Simulation summary

At the r2SCAN+rVV10 level, Pd3Sn(100) on a GaSb(100) substrate shows a minimum interfacial distance of 2.42 Å.

According to r2SCAN with HSE06 band edges, the IrNi/amorphous ZrO2 interface (remark: a learned potential made the glass; doubtful) has a Schottky barrier height for holes of 3.254 eV.

According to HSE06+SOC, the interface of SiGe (Ge content 46.875%) with Ge on Ge(110) has an Ec(Ge) - Ec(Si0.53125Ge0.46875) of 0.157 eV, an Ev(Si0.53125Ge0.46875) - Ev(Ge) of -0.330 eV, a calculated energy gap of Si0.53125Ge0.46875 of 0.889 eV and a calculated energy gap of Ge of 0.716 eV.

According to r2SCAN meta-GGA, the interface between IrGa and ZnS(001) has an interface energy of 0.82 J m-2.